Calculated properties

When BP (F-43m) with Be on 6.25% of the B sites (2.7×10²¹ cm⁻³) (periodic array of neutral dopants, at the undoped r2SCAN lattice, no spin-orbit coupling) is calculated with TASK on r2SCAN geometries (remark: not checked against measurements; the Fermi level is uncertain), the hole Fermi energy measured down from the top of the valence band is 0.573 eV and the depth of the Fermi level below the CBM is 1.961 eV.
When InAs (space group F-43m) doped with 5.6×10²⁰ cm⁻³ Hg occupying 3.12% of the In sublattice (regular array of uncharged dopant atoms, r2SCAN+rVV10-optimized cell of the undoped host, spin-orbit effects omitted) is calculated with LAK on r2SCAN geometries (remark: not checked against measurements), the depth of E_F below the valence-band edge for rigid undoped-host bands with the same hole count is 0.176 eV and the density of states at the Fermi energy for a rigid-band model of the pristine host with equal hole density is 4.9e+21 per eV per cm³.
When GaAs (space group F-43m) doped with 6.9×10²⁰ cm⁻³ Hg occupying 3.12% of the Ga sublattice (non-SOC calculation, ordered array of neutral impurities, host at its undoped r2SCAN lattice constants) is calculated with LAK on r2SCAN geometries (remark: not checked against measurements), the hole Fermi energy measured down from the top of the valence band is 0.194 eV and the depth of the Fermi level below the CBM is 1.471 eV.
When SiGe:V (F-43m, N_V = 7.3×10²⁰ cm⁻³, 3.12% of Ge sites) (non-SOC calculation, ordered alloy host at its undoped r2SCAN lattice constants, periodic neutral impurity array) is calculated with r2SCAN (remark: not checked against measurements), the hole Fermi energy (E_v − E_F) with the acceptors replaced by host atoms and their holes compensated by jellium is 0.295 eV.
When InSb (F-43m) with Sn on 3.12% of the Sb sites (4.5×10²⁰ cm⁻³) (periodic array of neutral dopants, at the undoped r2SCAN+rVV10 lattice, no spin-orbit coupling) is calculated with HSE06 on r2SCAN geometries (remark: not checked against measurements), the hole Fermi energy (E_v − E_F) with the acceptors replaced by host atoms and their holes compensated by jellium is 0.205 eV.
When SiGe:V (F-43m, N_V = 3.7×10²⁰ cm⁻³, 1.56% of Si sites) (non-SOC calculation, ordered alloy host at its undoped r2SCAN lattice constants, periodic neutral impurity array) is calculated with LAK on r2SCAN geometries (remark: not checked against measurements), the hole Fermi energy measured down from the top of the valence band is 0.137 eV and the depth of the Fermi level below the CBM is 1.283 eV.
When heavily doped Ge (Fd-3m) with V substituting for 0.781% of the host atoms (3.4×10²⁰ cm⁻³) (periodically doped with neutral impurities, r2SCAN cell parameters from before doping, excluding SOC, CB edge read at the L point) is calculated with LAK on r2SCAN geometries (remark: not checked against measurements), the hole Fermi energy measured down from the top of the valence band is 0.175 eV and the depth of the Fermi level below the CBM is 1.003 eV.
When 3C-SiC (F-43m) with Be on 1.56% of the Si sites (7.6×10²⁰ cm⁻³) (periodic array of neutral dopants, at the undoped r2SCAN lattice, site symmetry 3m, no spin-orbit coupling) is calculated with r2SCAN (remark: not checked against measurements; another form is close in energy, and other methods may prefer it), the hole Fermi energy (E_v − E_F) with the acceptors replaced by host atoms and their holes compensated by jellium is 0.096 eV.
When CdTe (space group F-43m) doped with 4.5×10²⁰ cm⁻³ Li occupying 3.12% of the Cd sublattice (regular array of uncharged dopant atoms, r2SCAN+rVV10-optimized cell of the undoped host, spin-orbit effects omitted) is calculated with TASK on r2SCAN geometries (remark: not checked against measurements), the hole Fermi energy (E_v − E_F) with the acceptors replaced by host atoms and their holes compensated by jellium is 0.127 eV.
When InSb (space group F-43m) doped with 2.3×10²⁰ cm⁻³ Be occupying 1.56% of the In sublattice (regular array of uncharged dopant atoms, r2SCAN+rVV10-optimized cell of the undoped host, spin-orbit effects omitted) is calculated with r2SCAN (remark: not checked against measurements), the depth of E_F below the valence-band edge for rigid undoped-host bands with the same hole count is 0.128 eV and the density of states at the Fermi energy for a rigid-band model of the pristine host with equal hole density is 2.7e+21 per eV per cm³.
We ran r2SCAN on Zn-doped AlAs (F-43m, 6.25% of Al sites substituted, 1.4×10²¹ cm⁻³) (non-SOC calculation, ordered array of neutral impurities, host at its undoped r2SCAN lattice constants) (remark: not checked against measurements) and found that its hole Fermi energy measured down from the top of the valence band is 0.201 eV and its depth of the Fermi level below the CBM is 1.959 eV.
We ran LAK on r2SCAN geometries on GaSb (space group F-43m) doped with 2.7×10²⁰ cm⁻³ Cd occupying 1.56% of the Ga sublattice (regular array of uncharged dopant atoms, r2SCAN+rVV10-optimized cell of the undoped host, spin-orbit effects omitted) (remark: not checked against measurements) and found that its hole Fermi energy (E_v − E_F) with the acceptors replaced by host atoms and their holes compensated by jellium is 0.164 eV.
When cubic BN (F-43m) with Mg on 6.25% of the B sites (5.3×10²¹ cm⁻³) (periodic array of neutral dopants, at the undoped r2SCAN lattice, no spin-orbit coupling) is calculated with LAK on r2SCAN geometries (remark: not checked against measurements), the hole Fermi energy (E_v − E_F) with the acceptors replaced by host atoms and their holes compensated by jellium is 0.511 eV.
We ran HSE06 on r2SCAN geometries on InP (F-43m) with Hg on 6.25% of the In sites (1.2×10²¹ cm⁻³) (periodic array of neutral dopants, at the undoped r2SCAN+rVV10 lattice, no spin-orbit coupling) (remark: not checked against measurements) and found that its hole Fermi energy (E_v − E_F) with the acceptors replaced by host atoms and their holes compensated by jellium is 0.289 eV.
When AlAs (F-43m) with Ge on 6.25% of the As sites (1.4×10²¹ cm⁻³) (periodic array of neutral dopants, at the undoped r2SCAN lattice, no spin-orbit coupling) is calculated with LAK on r2SCAN geometries (remark: not checked against measurements), the hole Fermi energy (E_v − E_F) with the acceptors replaced by host atoms and their holes compensated by jellium is 0.230 eV.
We ran HSE06 on r2SCAN geometries on ZnSe (space group F-43m) doped with 6.9×10²⁰ cm⁻³ N occupying 3.12% of the Se sublattice (non-SOC calculation, ordered array of neutral impurities, host at its undoped r2SCAN lattice constants) (remark: not checked against measurements) and found that its hole Fermi energy (E_v − E_F) with the acceptors replaced by host atoms and their holes compensated by jellium is 0.151 eV.